CaScFeH6 [No. 216]; r2SCAN; magnetization M 0.11 μB/atom
Pd2Be [No. 139]; r2SCAN; magnetization M 0.00 μB/atom
BiInTe2 [No. 166]; r²SCAN+rVV10; magnetization M 0.00 μB/atom
NaNdTi2O6 [Pmc21]; r2SCAN (remark: 4f moments left out); magnetization M 0.00 μB/atom
CsLi2Re3O12 [No. 167]; r2SCAN; magnetization M 0.00 μB/atom
RaPdF6 [No. 148]; r2SCAN; magnetization M 0.00 μB/atom
SrGa2 (strontium digallide) [No. 191]; r2SCAN; magnetization M 0.00 μB/atom
L-Mg2NF; HSE06; magnetization M 0.00 μB/atom
CsBrClF [Cm]; r²SCAN+rVV10; magnetization M 0.00 μB/atom
RbCrSnS4 [No. 6]; r²SCAN+rVV10; magnetization M 0.00 μB/atom
Ti2O3 [Immm]; r²SCAN+rVV10; magnetization M 0.00 μB/atom
MnScCrSe4 [No. 10]; r2SCAN (remark: the magnetic order is undecided); magnetization M 1.14 μB/atom
RbTlI6 [No. 31]; r²SCAN+rVV10; magnetization M 0.00 μB/atom
K5ThP3 [No. 12]; r²SCAN+rVV10; magnetization M 0.00 μB/atom
KPd4P [No. 123]; r2SCAN; magnetization M 0.00 μB/atom
TbHgTl5Pb [No. 71]; PBEsol (remark: 4f moments left out); magnetization M 0.00 μB/atom
Tl2Ba2O5 [Pnma]; r2SCAN; magnetization M 0.00 μB/atom
Zr5CuPb3 [No. 193]; r2SCAN; magnetization M 0.00 μB/atom
CsTaO2(OH)2 [No. 40]; r2SCAN; magnetization M 0.00 μB/atom
SbTeCl [P3m1]; r²SCAN+rVV10; magnetization M 0.00 μB/atom
NaH (sodium hydride) [No. 194]; r²SCAN+rVV10; magnetization M 0.00 μB/atom
MgCd2MoO6 [No. 12]; r2SCAN; magnetization M 0.00 μB/atom
Sm2MoSiO8 [No. 82]; r2SCAN (remark: 4f moments left out); magnetization M 0.00 μB/atom
LaAgO2 [No. 14]; r2SCAN; magnetization M 0.00 μB/atom